1. fluorite-type PtAl2 (space group Fm-3m): BEEF-vdW DOS near E_F (about ±0.2 eV) 0.399 states/eV per atom, average band velocity magnitude at E_F 9.968 10⁵ m/s